Calculated properties

Crystal & Space group & System & Theory & Formation enthalpy [eV] \\
\hline
tetragonal Al8Cu4Y & I4/mmm & neutral Al vacancy, Al-rich chemical potentials, position 8j, (x, y, z) = (0.28, 0.5, 0) & DFT-r2SCAN & 0.61 \\
BaPdSi & P213 & neutral Ba vacancy, Ba-rich & DFT-r2SCAN & 3.33 \\